r2SCAN meta-GGA predicts that Mo on In's site next to interstitial O in bixbyite In2O3 (Ia-3) (charge +1, C1 symmetry, local vibrational mode: the highest of 6, mainly a stretch of Mo-O) has an angle between ⟨110⟩ and the displacement of the defect O atom of 17 °.